{"formula": "cubic Cd2Zr3O(210)", "sg": "P4132, #213", "xc": "r²SCAN+rVV10", "surface energy [J/m²]": 1.83}
{"formula": "rhombohedral InAsF6(02-21)", "sg": "R-3, #148", "xc": "r²SCAN+rVV10", "surface energy [J/m²]": 0.07}
{"formula": "HfGa2-type Al2Ti(118)", "xc": "DFT-r2SCAN", "surface energy [J/m²]": 1.76}
{"formula": "AgInGeSe4", "sg": "I-4", "case": "(114) surface", "xc": "DFT-r2SCAN", "surface energy [J/m²]": 0.49}
{"formula": "rhombohedral MoW6(41-50)", "sg": "R-3, #148", "xc": "DFT-r2SCAN", "surface energy [J/m²]": 3.73}
{"formula": "Li6Sr5", "sg": "Cmmm", "case": "(081) surface", "xc": "DFT-r2SCAN", "surface energy [J/m²]": 0.39}
{"formula": "RbSm(CO3)2", "sg": "C2/c", "case": "(110) surface", "xc": "r²SCAN+rVV10", "surface energy [J/m²]": 0.62}
{"formula": "GaPSe2S2", "sg": "P222", "case": "(001) surface", "xc": "r²SCAN+rVV10", "surface energy [J/m²]": 0.12}
{"formula": "orthorhombic Ga2BaSe4(023)", "sg": "Cccm, #66", "xc": "r²SCAN+rVV10", "remark": "may be polar", "surface energy [J/m²]": 0.53}
{"formula": "orthorhombic HfSc(102)", "sg": "Pmma, #51", "xc": "DFT-r2SCAN", "surface energy [J/m²]": 1.65}
{"formula": "monoclinic Mg3CaGeN4(010)", "sg": "Cm, #8", "xc": "DFT-r2SCAN", "surface energy [J/m²]": 1.65}
{"formula": "tetragonal Sc5P4S(310)", "sg": "I4/m, #87", "xc": "DFT-r2SCAN", "surface energy [J/m²]": 0.80}
{"formula": "hexagonal Sn4Co8Y3(10-10)", "sg": "P63mc, #186", "xc": "DFT-r2SCAN", "surface energy [J/m²]": 1.42}
{"formula": "cubic ordered Mg0.75Zn0.25Se(210)", "sg": "P-43m, #215", "xc": "r²SCAN+rVV10", "surface energy [J/m²]": 0.85}
{"formula": "Na2ZnGeO4", "sg": "Pc", "case": "(010) surface", "xc": "DFT-r2SCAN", "surface energy [J/m²]": 0.64}
{"formula": "Nb4SiC3", "sg": "P63/mmc", "case": "(10-11) surface", "xc": "r²SCAN+rVV10", "surface energy [J/m²]": 2.41}
{"formula": "NdMn4Al8", "sg": "I4/mmm", "case": "(101) surface", "xc": "DFT-r2SCAN", "surface energy [J/m²]": 1.57}
{"formula": "tetragonal Sn2ZnMgAs4(001)", "sg": "I-4, #82", "xc": "r²SCAN+rVV10", "surface energy [J/m²]": 0.87}
{"formula": "rhombohedral Rh3HoGe7(10-11)", "sg": "R-3c, #167", "xc": "r²SCAN+rVV10", "surface energy [J/m²]": 1.43}
{"formula": "orthorhombic TlCaSr(013)", "sg": "Pnma, #62", "xc": "DFT-r2SCAN", "surface energy [J/m²]": 0.61}
{"formula": "Cd3BeS4", "sg": "Pmn21", "case": "(110) surface", "xc": "DFT-r2SCAN", "surface energy [J/m²]": 0.44}
{"formula": "orthorhombic Hf2PbBaO6(130)", "sg": "Imm2, #44", "xc": "DFT-r2SCAN", "surface energy [J/m²]": 1.23}
{"formula": "tetragonal Al4FeSi(001)", "sg": "I4/mcm, #140", "case": "spin polarisation off", "xc": "DFT-r2SCAN", "surface energy [J/m²]": 1.58}
{"formula": "monoclinic GaZnAgPo3(112)", "sg": "Cm, #8", "xc": "r²SCAN+rVV10", "surface energy [J/m²]": 0.34}